Calculated properties

When a monolayer of SnS-type SnGeS2 with Ge and S in the top sublayer and Sn and S in the bottom sublayer, containing an uncharged 180° domain wall (walls begun at an upper-metal row, 10 cells per period with two walls) is calculated with r2SCAN+rVV10 (remark: not checked against measurements; the wall may be at a saddle, and functionals differ widely), the domain-wall energy per unit length (negative when stripes are favoured) is 149.03 meV/Å, the wall width w from the largest gradient between rows is 5.4 Å and the maximum polar displacement between domain walls normalized to the single-domain value is 1.11.
We ran r2SCAN on a mercury substitutional on germanium (Hg(Ge)) in rutile germania (spin-polarized, total moment 2 μB at charge state 0 and 1 μB at charge state -1) (remark: this method missed its lab check) and found that its acceptor ionization energy (0/1−) is 1.03 eV and its (0/1−) level's depth below the conduction band minimum is 1.48 eV.
We ran LAK on r2SCAN geometries on an O atom (bonded to 2 In and 1 Ga at 1.84 to 2.21 Å) in a-In–Ga–Zn–O with cation ratio In:Ga:Zn = 2:3:1 (quenched structure 6, no defects) (remark: such values missed their lab check; a learned potential made the glass) and found that its ¹⁷O QCC (C_Q) is 5.26 MHz.
When gaseous InMe(OSiMe3) (name: methyl(trimethylsiloxo)indium) is calculated with binary-encounter-Bethe (BEB) theory on G0W0 levels//ωB97X-D3(BJ) (remark: not checked against measurements), the total ionisation cross section σ_ion for 8 eV electrons is 0.0373 Å², the total ionisation cross section σ_ion for 10 eV electrons is 0.334 Å², the total ionisation cross section σ_ion for 12 eV electrons is 1.23 Å², the total ionisation cross section σ_ion for 15 eV electrons is 3.67 Å², the total ionisation cross section σ_ion for 20 eV electrons is 8.92 Å² and the total ionisation cross section σ_ion for 30 eV electrons is 16.1 Å².